HfZrO4 in P-4m2 / r2SCAN meta-GGA (remark: doubtful) / hole mass (harmonic mean over directions): 1.306 m_e
Ta$_2$PdS$_5$Se, ultrathin sheet, uniaxial ε = +3% along the shortest lattice translation / PET-OMAD-S (machine-learned potential) / energy relative to the unstrained cell: 8.627 meV/atom / uniaxial stress, positive in tension: 2.741 N/m
monoclinic Al$_4$PAs$_2$Sb in No. 6 / MS2 / hole mass (harmonic mean over directions): 0.319 m_e
tetragonal Nb$_2$Zr$_2$HfN$_5$ in No. 107 / SevenNet-l3i5 (machine-learned potential) / formation energy: -1.4 eV/atom